Simulation summary

With PBEsol on rescaled r²SCAN geometries, we obtain for hexagonal Os (P6_3/mmc) (remark: not checked against measurements) a bulk ballistic conductance per unit area along [2-1-10] at room temperature of 1.19 ×10¹⁵ S/m².